Simulation summary

Formula, Symmetry, Method, Magnetic moment [μ_B/atom]
ThVO4F, No. 62, DFT-r2SCAN, 0.00
CH4O2Se, P-1, PBE+D3, 0.00
BeThF6, No. 82, DFT-r2SCAN, 0.00
TlAlO2, Fd-3m, DFT-HSE06, 0.00
Pt3Al3Sn4, No. 229, DFT-PBE, 0.00
Cs2MnGeCl6, Fm-3m, DFT-r2SCAN, 0.00
Ti3Cd, No. 221, DFT-r2SCAN, 1.01
iron oxyfluoride (FeOF), No. 109, DFT-r2SCAN, 0.00
CsLa2CuS4, Cmcm, r²SCAN+rVV10, 0.00
Ti3Fe10Si7, I4/mmm, DFT-r2SCAN, 0.00
Rb2SrPtO4, No. 13, DFT-r2SCAN, 0.00
iron diselenide (FeSe2), No. 64, DFT-r2SCAN, 0.00
cubic potassium hexafluoroaluminate, -, DFT-r2SCAN, 0.00
Lu2OSe2, No. 14, r²SCAN+rVV10, 0.00
Li2Pt, No. 191, DFT-PBE, 0.00
V6GaSn, No. 200, DFT-PBE, 0.24